DFT results

- RbZn4P3 in R-3m: DFT-HSE06 formation enthalpy -0.4 eV per atom
- MgB4 in Pnma, temperature: 300, mass of: Mg, mass: 6.1: Boltzmann equation in the hybrid HSE06, with Mg's mass set to 6.1 proportion of lattice thermal conductivity due to interband phonon tunnelling at room temperature (Boltzmann transport, HSE06, modified mass for one element) 2.13 %, proportion of heat-carrying phonon scattering due to 4-phonon interactions at room temperature (Peierls-Boltzmann equation, HSE06 hybrid functional, one element assigned a different mass) 9.0 %, median mean free path for heat conduction at room temperature from the phonon Boltzmann equation with HSE06 and a modified mass for one element 111.9 nm, lattice thermal conductivity along the a axis at room temperature from the Boltzmann transport equation using HSE06, with the mass of one element altered 26.97 W/(m·K), HSE06 phonon thermal conductivity in the b direction at room temperature from Boltzmann transport theory with one element's mass artificially altered 38.23 W/(m·K), c-axis κ_L at room temperature (HSE06, phonon BTE, one element's mass modified) 27.93 W/(m·K)
- β-Ca2SiO4 in P21/c, temperature: 300: DFT-r2SCAN lattice thermal conductivity along the most conductive direction at room temperature (BTE, r2SCAN) 3.38 W/(m·K), directionally averaged lattice thermal conductivity κ_l at room temperature for a monoisotopic composition (Peierls–Boltzmann equation, r2SCAN) 2.90 W/(m·K), proportion of heat-carrying phonon scattering due to four-phonon interactions in an r2SCAN BTE calculation at room temperature 12.1 %, Λ_50 at room temperature (phonon BTE, r2SCAN) 12.4 nm, r2SCAN phonon thermal conductivity in the a direction at room temperature from Boltzmann transport theory 2.64 W/(m·K), κ_L along b at room temperature (r2SCAN, phonon BTE) 3.38 W/(m·K)
- HgCd4S5 in I-4: DFT-r2SCAN net magnetic moment μ 0.0 μB/atom